Calculated properties

Within r²SCAN, orthorhombic Sr$_2$AuGa$_3$ (#25) is found to have an enthalpy of formation of -0.65 eV per atom.

monoclinic LiClO$_4$·H$_2$O (#15) was studied in r²SCAN, where its 44 component of the elastic stiffness tensor in Voigt notation equals 14.7 GPa, its 55 component of the elastic stiffness tensor in Voigt notation equals 18.9 GPa, its 66 component of the elastic stiffness tensor in Voigt notation equals 19.8 GPa, its 15 component of the elastic stiffness tensor in Voigt notation equals 1.1 GPa, its 25 component of the elastic stiffness tensor in Voigt notation equals -2.0 GPa and its 35 component of the elastic stiffness tensor in Voigt notation equals -2.5 GPa.

Within r²SCAN, Ba2Pd3Ga (Cmcm) is found to have an ε″ (interband, 0.5 eV) of 21, an ε″ (interband, 0.75 eV) of 22, an ε″ (interband, 1 eV) of 22, an ε″ (interband, 1.25 eV) of 20, an ε″ (interband, 1.5 eV) of 15 and an ε″ (interband, 2 eV) of 15.

Pd3Pt4Sn (Pmma) was studied in r²SCAN, where its Sn-site V$_{zz}$ equals 3.14 ×10²¹ V/m² and its η of the EFG at Sn equals 0.71.